DFT results

| crystal | case | functional | remark | result |
|---|---|---|---|---|
| gas-phase reaction PH2(tBu) → PH + isobutane | - | CCSD(T)//PBE0-D3(BJ) | not checked against measurements | 298 K reaction enthalpy 189.4 kJ/mol |
| aqueous cleavage of the Sn-O bond of Sn(OH)3-OIn(OH)2(H2O) (a cluster model of an oxide of In, Ga, Zn or Sn, such as IGZO or ITO) by HF with H3O⁺ | reactants plus 3 explicit H2O, preformed etchant complex conc. 1 M, incoming group attaches to the metal first | ωB97M-V/SMD//B3LYP-D4 | this method missed its lab check; the change with temperature is unreliable; the metal has fewer neighbors than in many solids, so may react far more easily than its film; the metal may hold too few waters; ωB97M-V's barriers on metals are below measured ones; forms with a further bridge, which can be much lower, were left out | Gibbs free energy barrier at 80 °C (largest rise from the reactants or any preceding minimum) 53.8 kJ/mol; common logarithm of the transition-state theory (TST) rate per bond per second with 1 molar pre-associated etchant at 80 °C 4.9 |